Simulation summary

Compound	Case	Method	Result
gas-phase reaction Al(OiPr)3 → Al(OiPr)2 + OiPr	-	PBE0-D3(BJ)	Al-O distance to the leaving ligand in the reactant 1.684 Å; total Wiberg-Mayer bond order to the leaving ligand 0.80; relaxed force constant of the bond that breaks 405 N/m; Bader charge on the leaving ligand in the reactant -0.84 e; electronic dissociation energy to unrelaxed fragments 478 kJ/mol
the gas-phase reaction AlCl2(acac) → AlCl2 + acac	acac: acetylacetonato	PBE0-D3(BJ)	Al-O distance to the leaving ligand in the reactant 1.798 Å; total Wiberg-Mayer bond order to the leaving ligand 0.98; Bader charge on the leaving ligand in the reactant -0.84 e; electronic dissociation energy to unrelaxed fragments 645 kJ/mol
gas-phase reaction AlCl2(OAc) → AlCl2 + OAc	-	PBE0-D3(BJ)	Al-O distance to the leaving ligand in the reactant 1.872 Å; total Wiberg-Mayer bond order to the leaving ligand 0.80; Bader charge on the leaving ligand in the reactant -0.84 e; electronic dissociation energy to unrelaxed fragments 566 kJ/mol
the gas-phase reaction Al(OtBu)3 → Al(OtBu)2 + OtBu	-	PBE0-D3(BJ)	Al-O distance to the leaving ligand in the reactant 1.683 Å; total Wiberg-Mayer bond order to the leaving ligand 0.80; relaxed force constant of the bond that breaks 408 N/m; Bader charge on the leaving ligand in the reactant -0.84 e; electronic dissociation energy to unrelaxed fragments 481 kJ/mol